Simulation summary

When a free-standing Hf0.5Zr0.5O2 slab (parent phase: polar orthorhombic Pca21, orientation: (011), cation layers: 8) (polar axis c, Hf and Zr in alternate planes, with 3 × (O replaced by NH) on each face per 37 Å² cell) is calculated with r2SCAN+rVV10 (remark: not checked against measurements; it may have no barrier to the lower form; only metastable), the cation sublattice layer spacing L1–L2 (L1 at the positive face of the polarization P) is 1.503 Å, the cation sublattice layer spacing L2–L3 (L1 at the positive face of the polarization P) is 1.881 Å, the cation sublattice layer spacing L3–L4 (L1 at the positive face of the polarization P) is 1.866 Å, the cation sublattice layer spacing L4–L5 (L1 at the positive face of the polarization P) is 1.773 Å, the cation sublattice layer spacing L5–L6 (L1 at the positive face of the polarization P) is 1.739 Å and the cation sublattice layer spacing L6–L7 (L1 at the positive face of the polarization P) is 1.894 Å.
We ran r2SCAN+rVV10 on a free-standing HfO2 slab (parent phase: polar orthorhombic Pca21, orientation: (111), cation layers: 3) (polar axis c, bare) (remark: not checked against measurements) and found that its cation sublattice layer spacing L1–L2 (L1 at the positive face of the polarization P) is 2.935 Å and its cation sublattice layer spacing L2–L3 (L1 at the positive face of the polarization P) is 2.941 Å.
We ran r2SCAN+rVV10 on a free-standing (011) film of 8 cation layers cut from polar orthorhombic (Pca21) ZrO2 (polar axis c, with 1 × (O replaced by N on the positive face and H⁺ added on the negative face) per 38 Å² cell) (remark: not checked against measurements) and found that its cation sublattice layer spacing L1–L2 (L1 at the positive face of the polarization P) is 1.283 Å, its cation sublattice layer spacing L2–L3 (L1 at the positive face of the polarization P) is 2.022 Å, its cation sublattice layer spacing L3–L4 (L1 at the positive face of the polarization P) is 1.726 Å, its cation sublattice layer spacing L4–L5 (L1 at the positive face of the polarization P) is 1.845 Å, its cation sublattice layer spacing L5–L6 (L1 at the positive face of the polarization P) is 1.749 Å and its cation sublattice layer spacing L6–L7 (L1 at the positive face of the polarization P) is 1.880 Å.